{"formula": "defect chalcopyrite cadmium gallium selenide", "xc": "r²SCAN", "formation energy per atom [eV atom⁻¹]": -0.75}
{"formula": "BaO3Zn2", "sg": "Cmc21, no. 36", "xc": "vdW-DF3-opt2", "formation energy per atom [eV atom⁻¹]": -2.00}
{"formula": "O12Y4Zr3", "sg": "P-1, no. 2", "xc": "HSE06", "formation energy per atom [eV atom⁻¹]": -3.70}
{"formula": "Ba8Ca3Nb5O24", "sg": "I4/mmm, no. 139", "xc": "r²SCAN", "formation energy per atom [eV atom⁻¹]": -3.17}
{"formula": "AuBPd4", "sg": "C2/m, no. 12", "xc": "r²SCAN", "formation energy per atom [eV atom⁻¹]": -0.24}
{"formula": "Ni3Ga", "sg": "Pm-3m", "xc": "r²SCAN", "formation energy per atom [eV atom⁻¹]": -0.28}
{"formula": "pyrochlore O7V2Y2", "xc": "r²SCAN+U", "formation energy per atom [eV atom⁻¹]": -3.21}
{"formula": "BaTeO4", "sg": "P21/c", "case": "no spin", "xc": "r²SCAN", "formation energy per atom [eV atom⁻¹]": -1.98}
{"formula": "Ni6O7", "sg": "P-1, no. 2", "xc": "r²SCAN", "formation energy per atom [eV atom⁻¹]": -1.10}
{"formula": "S3Sc4", "sg": "R-3m, no. 166", "xc": "r²SCAN", "formation energy per atom [eV atom⁻¹]": -1.81}
{"formula": "AgRbSn", "sg": "I4/mmm, no. 139", "xc": "r²SCAN", "formation energy per atom [eV atom⁻¹]": -0.19}
{"formula": "half-Heusler PdSnTi", "sg": "F-43m, no. 216", "xc": "HSE06", "formation energy per atom [eV atom⁻¹]": -0.68}
{"formula": "CaHf3N4", "sg": "P63/mmc, no. 194", "xc": "r²SCAN", "formation energy per atom [eV atom⁻¹]": -1.85}
{"formula": "Cr5Se8", "sg": "C2/m", "xc": "r²SCAN", "formation energy per atom [eV atom⁻¹]": -0.80}
{"formula": "Al2CuLiSe4", "sg": "I-4, no. 82", "xc": "r²SCAN", "formation energy per atom [eV atom⁻¹]": -1.01}
{"formula": "GeNb2O6", "sg": "C2/c, no. 15", "xc": "r²SCAN", "formation energy per atom [eV atom⁻¹]": -2.53}
{"formula": "NaLiTe", "sg": "Pnma", "xc": "HSE06+D3", "formation energy per atom [eV atom⁻¹]": -1.19}
{"formula": "hafnium tritelluride", "sg": "P21/m, no. 11", "xc": "rev-vdW-DF2", "formation energy per atom [eV atom⁻¹]": -0.62}
{"formula": "Sr2Ga2I", "sg": "P63/mmc", "xc": "rev-vdW-DF2", "formation energy per atom [eV atom⁻¹]": -0.92}
{"formula": "Mg3Nd", "sg": "Fm-3m, no. 225", "xc": "r²SCAN+rVV10", "formation energy per atom [eV atom⁻¹]": -0.14}
{"formula": "CdO5Ti2", "sg": "Cmcm, no. 63", "xc": "r²SCAN", "formation energy per atom [eV atom⁻¹]": -2.74}
{"formula": "BaHg2O3", "sg": "Immm, no. 71", "xc": "r²SCAN", "formation energy per atom [eV atom⁻¹]": -1.15}
{"formula": "CaDyScSe4", "sg": "Pnma, no. 62", "xc": "r²SCAN", "formation energy per atom [eV atom⁻¹]": -2.13}
{"formula": "Cu2Sb2Sr", "sg": "I4/mmm, no. 139", "xc": "r²SCAN", "formation energy per atom [eV atom⁻¹]": -0.45}